CsTl2LaSeS2 (space group P21/m, #11) was studied in r²SCAN+rVV10, where its volume equals 34.8 Å³/atom. SrNd3Te4 (space group Pm-3m, #221) was studied in DFT-PBEsol, where its bulk modulus equals 58 GPa. Within DFT-PBEsol, HfTiMoC3 (space group R-3m, #166) is found to have a bulk modulus of 291 GPa. Within r²SCAN, for the best-conducting or the mean polarisation, PtTe5 (space group P21/m, #11) (wavelength: 633, thickness: 10) (remark: above a zero of ε1 at 4.92 eV that is too damped to count) is found to have an energy of the lowest plasmon for the best-conducting or the mean polarisation of 17.51 eV.